Simulation summary

When a niobium-on-titanium substitution (site 2 of 2) in hexagonal SnTi₄PN₂ [#187] (substituted fraction x = 1/16) is calculated with DFT-LDA (remark: doubtful: it includes the strain energy of another functional's geometry), the substitution energy E_sub is 1.10 eV.
We ran r²SCAN on tetragonal ordered Hf₀.₈Ti₀.₂C [#87] and found that its electronic DOS in a window of about ±0.4 eV centered on the Fermi energy is 0.123 states/eV per atom.
When a tetragonal In₂TaTi₃(1 1 0) slab [#123] (9.3 Å thick) is calculated with r²SCAN, the mean nearest-neighbour distance is 2.803 Å, the film thickness t from the outermost nuclear positions is 7.372 Å and the shortest nearest-neighbor distance is 2.670 Å.
When a neutral vanadium interstitial in trigonal VHf₂Ba₃O₉ [#164] (30-atom supercell) is calculated with SOGGA (remark: doubtful), the electronic DOS in a window of about ±0.4 eV centered on the Fermi energy is 0.239 states/eV per atom.
When Zr2PdAu3 [P4mm] is calculated with vdW-DF-cx, the electronic DOS in a window of about ±0.4 eV centered on the Fermi energy is 0.436 states/eV per atom.
When neutral antisite bromine on the lead sublattice (site 2 of 2) in rhombohedral ordered K₀.₅Na₀.₅PbBr₃ [#146] (30-atom supercell, referenced to the pure elements) is calculated with GGA-PBEsol, the defect formation enthalpy ΔHf is 3.46 eV.
We ran GGA-PBEsol on the neutral barium vacancy in tetragonal RhFeBaP₂ [#119] (25-atom supercell) and found that its electronic DOS in a window of about ±0.4 eV centered on the Fermi energy is 0.400 states/eV per atom.
When a tetragonal NiPtFe₂(1 0 0) slab [#139] (5.5 Å thick) is calculated with BEEF-vdW, the work function φ is 4.94 eV.
We ran rev-vdW-DF2 on triclinic CuPd₂CaSrGe₃ [#1] (remark: doubtful: it includes the strain energy of another functional's geometry) and found that its mixing energy relative to Ca₂Pd₂CuGe₃ and Sr₂Pd₂CuGe₃ in the Amm2 structure is 5.684 meV/atom.
When L12 NiFe₃ is calculated with GGA-PBEsol, the electronic DOS in a window of about ±0.2 eV centered on the Fermi energy is 1.448 states/eV per atom, the average Fermi velocity is 2.454 10⁵ m/s, the spin polarization ratio near the Fermi energy is 12.69 % and the largest on-site spin moment is 1.924 μ_B.
When a germanium-on-oxygen substitution (site 2 of 2) in ramsdellite TiO₂ (substituted fraction x = 1/16) is calculated with GGA-PBEsol, the substitution energy E_sub is 6.46 eV.
We ran GGA-PBEsol on rhombohedral RhPdSe₃ [#148] and found that its electronic DOS in a window of about ±0.4 eV centered on the Fermi energy is 0.551 states/eV per atom.